Simulation summary

Compound & Symmetry & System & Method & Remark & Result \\
\hline
bare Ge(100), with buckled dimers (p(2×2)) & - & surface Ge atom (bonded to 2 Ge, and to 2 O of the adsorbate; 0.6 Å below the adsorbate-free surface's top heavy atom; one of 2 alike) beside reacted O3 (split into O (on Ge) and O2 (on Ge)), coverage 0.78 per nm² & r²SCAN+rVV10 & other products may be lower & shortest Ge–Ge bond 2.47 Å; longest Ge-Ge bond distance 2.53 Å; smallest r(Ge–O) to the adsorbed species 1.83 Å; largest Ge(surface)–O(adsorbate) bond distance 1.95 Å \\
TiN(111), with a full layer of F in the places of the next N versus amorphous SiO2 with 4.1 OH per nm² & - & initial uptake of Mo(CO)6 with no inhibitor, precursor at 10 Pa & transition-state theory on optB88-vdW//r²SCAN+rVV10 (no better than guessing on published processes) & r2SCAN+rVV10 missed its lab check on sticking probabilities; first steps on ideal surfaces, not a film's selectivity; one patch of a glass that a learned potential made; the slab has a lower form; this approach missed its lab check on selectivity; uptake on F-covered TiN may be too low & log10 of the uptake rate on F-covered TiN over that on SiO2 (150 °C) -8.8; log10 of the uptake rate on F-covered TiN over that on SiO2 (250 °C) -6.8; log10 of the uptake rate on F-covered TiN over that on SiO2 (350 °C) -5.4 \\
polar orthorhombic Hf$_{0.5}$Zr$_{0.5}$O$_2$ (space group Pca2_1) with 6.25% of the cations replaced by La and 6.25% by Ta & - & (001) film, 0% biaxial strain, Hf$_{14}$Zr$_{14}$La$_2$Ta$_2$O$_{64}$ SQS cell, single domain, axis 1 = long axis, axis 3 ∥ P (fluorite reference) & r2SCAN & not checked against measurements & effective piezoelectric coefficient d$_{33}$,f of a clamped film along the film normal -4.30 pm/V \\
individual W atom on a free-standing 1H-MoSe$_2$ membrane with a defect cut from its upper face by removing one Mo and three Se atoms bonded to it & - & adatom site after deposition from below & r²SCAN+rVV10 & - & W Bader charge 0.70 e; W magnetic moment (Hirshfeld) 0.00 Bohr magnetons; net magnetic moment (spin) 0 Bohr magnetons; minimum W–Se distance 2.45 Å; minimum W–Mo distance 3.00 Å \\
the gas-phase dissociative ionization e⁻ + HfCl(NMe2)3 → HfCl(NMe2)2 + NMe2⁺ + 2 e⁻ & - & - & r²SCAN-D4//ωB97X-D3(BJ) & not checked against measurements; a ground state's spin is unsure; the ion is taken intact, though it has a lower isomer & E$_{th}$ (thermochemical, 0 K) 12.57 eV \\
one Sc atom on free-standing pristine monolayer 1T-TiS2 & - & where it lands, in a periodic sheet of 48 atoms & r²SCAN+rVV10 & - & vacuum level on the atom's side minus Fermi level 4.54 eV \\
H$_2$Se on unpassivated, bare Mo(110) & - & coverage 0.89 per nm², reacted: split into Se (on Mo) and 2 × H (on Mo), 2 Se-H bonds opened & r²SCAN+rVV10 & this method missed its lab check; other products may be lower & reactive adsorption energy from the gas (negative if exothermic) -5.26 eV \\
dissociative (e,2e) reaction of gas-phase SiHF$_3$ leading to neutral SiF$_3$ and the H⁺ ion & - & - & ωB97M-V//ωB97X-D3(BJ) & not checked against measurements & E$_{th}$ (thermochemical, 0 K) 17.73 eV \\
interstitial O at the Σ7 (321)[-111] symmetric tilt grain boundary in CsCl-type RuAl & - & one solute atom per 1.00 nm² & PBEsol & not checked against measurements & Rice-Wang strengthening energy per solute atom (positive = strengthening, negative = embrittling), solute left at its as-cleaved site -1.21 eV \\
Ti at the (21-31) twin boundary in hcp Ru & - & 1.07 solute atoms per nm² & PBEsol & the same calculation in r2SCAN missed its lab check & E$_{seg}$ at the most stable site (reference: most stable site in bulk Ru, negative = bound) -0.53 eV \\
diamond cubic elemental silicon & Fd-3m & arsenic on a lattice site adjacent to the silicon self-interstitial, ground-state structure at each charge state q & HSE06 & the pair may not be bound; a charge isn't stable at this strain & charge transition level ε(+3/+1) relative to the VBM at +2% biaxial strain in the (001) plane, most favorable defect orientation -0.072 eV \\
additional zinc atom in the amorphous Si$_3$N$_4$ matrix & - & q = 0, ensemble mean over amorphous models, lowest-energy site in each & HSE06 on r²SCAN geometries & not checked against measurements; a learned potential made the glass; the guest binds to a flaw of the glass in some cells & solution energy relative to a free zinc atom -0.45 eV \\